According to rev-vdW-DF2//r2SCAN+rVV10, the etch step (*O)2SiCl2 + Cl2(g) → (*O)SiCl3 + *OCl (Cl2 breaking the Si-O back bond; once the site has reacted with 1 HCl) on hydroxylated α-cristobalite SiO<sub>2</sub>(101) (4.9 OH/nm², single silanols) (computational cell spanning 1.63 nm² in the surface plane) (remark: r2SCAN+rVV10 missed its lab check on barriers; a lower path may exist) has a reaction barrier measured from the adsorbed initial state of 2.62 eV, a transition state energy E<sub>TS</sub> referenced to the free reactants of 2.27 eV, a reverse activation energy of 1.09 eV and an overall activation energy (maximum energy increase from any state to any subsequent state) of 2.62 eV.